Calculated properties

When CdHg3Te4 (R3m) (at 1 GPa) is calculated with r2SCAN (remark: without LO-TO splitting), the highest Γ-point phonon frequency is 151 cm⁻¹. When trigonal SrGeTeO₆ (P312) is calculated with PBEsol (remark: without LO-TO splitting), the highest Γ-point phonon frequency is 686 cm⁻¹.